Simulation summary

copper indium tungsten oxide (CuInW2O8) [P2], uniaxially strained by +2% along [001] / revPBE / calculated band-gap energy 0.62 eV
cesium thallium bismuth bromide (Cs2TlBiBr6) [Fm-3m] / GLLB-SC / calculated band-gap energy 3.04 eV
Mo2SSe3 [P3m1] / PBE0@PBE / calculated band-gap energy 1.75 eV
HfZrGeO6 [P3m1] / DFT (r2SCAN) / calculated band-gap energy 2.39 eV
Ni2AsBr [P-6m2], under an applied pressure of 10 GPa / hybrid DFT (HSE06) / calculated band-gap energy 0.00 eV
scandium aluminum gallium nitride (Sc3Al2GaN6) [R3] / DFT (PBE) / calculated band-gap energy 2.73 eV
InGa3AlN5 [Cm] / DFT (LDA) / calculated band-gap energy 1.37 eV
MoSTe [R3m] / DFT (PBEsol) / calculated band-gap energy 0.31 eV
WGeO4 [Pnna], ε_biax = +0.5% in the (010) plane / DFT (PBE) / calculated band-gap energy 1.50 eV
TiWCN [Cm] / LDA (VWN) / calculated band-gap energy 0.00 eV
InGa2AsSb2 [I-4m2], uniaxially strained by +1% along [100] / optB86b-vdW / calculated band-gap energy 0.00 eV
SnGe [Imm2], +1% biaxial strain in the (010) plane / DFT (r2SCAN) / calculated band-gap energy 0.00 eV